Crystal	Symmetry	Case	Theory	Electronic DOS in a window of about ±0.4 eV centered on the Fermi energy [states/eV per atom]
Ti$_3$NiAg$_2$Al$_{15}$	Cm, #8	-	v2-sregTM	0.484
Ca3Pd7Ag2	C2/m	-	HSE12s	0.273
Ag$_2$RhBr$_6$	P$\bar{3}$1m, #162	neutral vacancy on the Br sublattice (V$_\text{Br}$), 27 atoms per supercell	rVV10	0.730
MgYAlGe$_2$	P3m1, #156	-	HSE06	0.112